At the mBEEF level, a Sᵢ (q = 0) center in ordered Hf₀.₈Zr₀.₂S₁.₈Se₀.₂ [P3m1] (45-atom cell, from the pure elements) (remark: doubtful: it includes the strain energy of another functional's geometry) shows an energy of formation of 1.6 eV.
At the r²SCAN+rVV10 level, a Ti(Mn) (q = 0) center in TiMn₂S₆ [P3̄m1] (36-atom cell, from the pure elements) shows an energy of formation of -1.8 eV.
At the r2SCAN level, an As(P) (q = 0) center in ordered InP₀.₂₅As₀.₂₅Sb₀.₅ [P4̄m2] (32-atom cell, from the pure elements) shows an energy of formation of -0.2 eV.
At the HSE06 level, a neutral Te vacancy (site 2 of 4) in Mo4SSe3Te4 [P1] (24-atom cell, from the pure elements) (remark: doubtful: it includes the strain energy of another functional's geometry) shows an energy of formation of 2.5 eV.
According to HSE06, a V(La) (q = 0) center in La₂Pd₄InSi₃ [P4̄m2] (30-atom cell, from the pure elements) (remark: doubtful: it includes the strain energy of another functional's geometry) has an energy of formation of 4.5 eV.
At the PBEsol level, a V(Zr) (q = 0) center (next to 1 C and 2 O) in Zr₄CO [P2/m] (24-atom cell, from the pure elements) shows an energy of formation of 3.1 eV.
According to PET-MAD-S 1.6 (machine-learned potential), a Liᵢ (q = 0) center in SnGe₁₁ [Pmm2] (24-atom cell, Ge-rich) has an energy of formation of -0.2 eV.
According to SCAN+rVV10, a V(F) (q = 0) center (5-fold site) in Fr₂ZnF₅ [P4/mmm] (32-atom cell, from the pure elements) (remark: doubtful: it includes the strain energy of another functional's geometry) has an energy of formation of 0.6 eV.
According to r2SCAN, a V(Cd) (q = 0) center (site 3 of 6) in ordered Mg₀.₂₅Cd₀.₇₅S₀.₃₇₅Se₀.₆₂₅ [Cm] (32-atom cell, from the pure elements) has an energy of formation of 4.2 eV.
At the AM05 level, a V(Pb) (q = 0) center (site 1 of 3) in ordered PbS₀.₇₅Te₀.₂₅ [Amm2] (32-atom cell, from the pure elements) (remark: doubtful: it includes the strain energy of another functional's geometry) shows an energy of formation of 2.2 eV.
According to r2SCAN, a V(Sn) (q = 0) center (site 1 of 2) in Sn₂Si₆C₇Ge [R3m] (48-atom cell, from the pure elements) has an energy of formation of 4.2 eV.
At the PBEsol level, a V(Ba) (q = 0) center in BaRhCu₂ [R3m] (32-atom cell, from the pure elements) shows an energy of formation of 3.1 eV.
According to r²SCAN+D3(BJ)-ATM, a V(Ti) (q = 0) center (site 2 of 2) in Ti₆CuAl [P6̄m2] (24-atom cell, from the pure elements) has an energy of formation of 2.0 eV.
According to vdW-DF3-opt2, a neutral Ga-on-Rh antisite in Sc3Rh2PdGa3 [P31m] (27-atom cell, from the pure elements) (remark: doubtful: it includes the strain energy of another functional's geometry) has an energy of formation of 0.6 eV.
According to r²SCAN+rVV10, a C(Si) (q = 0) center in Sc₂Mn₂CSi₂ [I4/mmm] (35-atom cell, from the pure elements) (remark: doubtful: it includes the strain energy of another functional's geometry) has an energy of formation of 1.7 eV.
According to PBEsol, a neutral Ge vacancy (next to 2 S and 4 Te) in Sn3Ge3STe5 [P1] (24-atom cell, from the pure elements) has an energy of formation of 0.3 eV.
At the LDA level, a Bi(Ge) (q = 0) center (site 1 of 2) in Ge₂BiSbSe₅ [Cm] (36-atom cell, from the pure elements) (remark: doubtful: it includes the strain energy of another functional's geometry) shows an energy of formation of -0.1 eV.
According to BEEF-vdW, a neutral Si-on-Au antisite in YAuSi [Pnma] (24-atom cell, from the pure elements) (remark: doubtful: it includes the strain energy of another functional's geometry) has an energy of formation of 0.8 eV.
At the r²SCAN+SOC level, a V(Ru) (q = 0) center in RuAg₂Zn₅ [Fmmm] (32-atom cell, from the pure elements) (remark: doubtful: it includes the strain energy of another functional's geometry) shows an energy of formation of 0.8 eV.
At the PBEsol level, a neutral P-on-Al antisite in In3AlP3Sb [Cm] (32-atom cell, from the pure elements) shows an energy of formation of 2.1 eV.
According to rev-vdW-DF2, a Ti(Al) (q = 0) center (next to 8 Al, 1 Ti and 3 W) in TiWAl₆ [C2/m] (24-atom cell, from the pure elements) (remark: doubtful: it includes the strain energy of another functional's geometry) has an energy of formation of 0.8 eV.
According to r²SCAN+D3(BJ), a V(Y) (q = 0) center (site 2 of 2) in Y₂Sc₂GaN₅ [R3m] (30-atom cell, from the pure elements) has an energy of formation of 9.4 eV.
At the HSE06 level, a neutral B vacancy in ScAl2B6 [P6/mmm] (54-atom cell, from the pure elements) (remark: doubtful: it includes the strain energy of another functional's geometry) shows an energy of formation of 2.7 eV.
According to HSE06, an In(As) (q = 0) center (next to 4 In) in ordered In₀.₈₇₅Ga₀.₁₂₅P₀.₇₅As₀.₂₅ [Pm] (32-atom cell, from the pure elements) (remark: doubtful: it includes the strain energy of another functional's geometry) has an energy of formation of 2.7 eV.